DFT results

hfac⁺ (rearranged) + Mg(OH) + 2 e⁻ dissociative-ionization channel of e⁻ + Mg(OH)(hfac) in the gas phase, hfac: hexafluoroacetylacetonato by ωB97M-V//ωB97X-D3(BJ) (remark: not checked against measurements) => E$_{th}$ (thermochemical, 0 K) 15.39 eV